DFT results

1. Hf2TiSe6 [C2/m]: optB88-vdW (remark: doubtful: it includes the strain energy of another functional's geometry) formation energy per atom -1.30 eV atom⁻¹
2. Ir4Ni [Immm]: MACE-MPA-0 (machine-learned potential) formation energy per atom 0.01 eV atom⁻¹
3. SrBaAl2 [Amm2]: WC (remark: doubtful: it includes the strain energy of another functional's geometry) formation energy per atom -0.15 eV atom⁻¹
4. Cu2Al3 [P-3m1]: r²SCAN-L formation energy per atom -0.18 eV atom⁻¹
5. SiP [R-3m]: r²SCAN+D3(BJ) formation energy per atom -0.17 eV atom⁻¹; vs experiment: SiP (Cmc21): formation enthalpy -62 kJ/mol (298 K, relative to white phosphorus)
6. LuCuOTe [P4/nmm]: DFT-PBEsol formation energy per atom -1.78 eV atom⁻¹
7. NaBe4Sb3 [R-3m]: PET-OMat-S (machine-learned potential) formation energy per atom 0.13 eV atom⁻¹
8. YNbO4 [Cmmm]: DFT-PBEsol formation energy per atom -3.13 eV atom⁻¹
9. In2Ga3P5 [R3m]: OFR2 (remark: doubtful: it includes the strain energy of another functional's geometry) formation energy per atom -0.37 eV atom⁻¹
10. Pd2AuAl [P4/mmm]: DFT-HSE06 formation energy per atom -0.76 eV atom⁻¹
11. CaYAgGa [F-43m]: r²SCAN+rVV10 formation energy per atom -0.47 eV atom⁻¹
12. Ta3C2 [P4/mbm]: r²SCAN+SOC formation energy per atom -0.23 eV atom⁻¹
13. Y3Sc2AlN6 [P4/mmm]: DFT (LDA) (remark: doubtful: it includes the strain energy of another functional's geometry) formation energy per atom -1.94 eV atom⁻¹
14. Pd5Hf [Cmmm]: r²SCAN+rVV10 formation energy per atom -0.65 eV atom⁻¹
15. Ba2Sr3Pd [Immm]: PET-OMAD-S (machine-learned potential) formation energy per atom -0.21 eV atom⁻¹
16. OsAlCl6 [R-3m]: DFT-r2SCAN (remark: not the ground state) formation energy per atom -1.06 eV atom⁻¹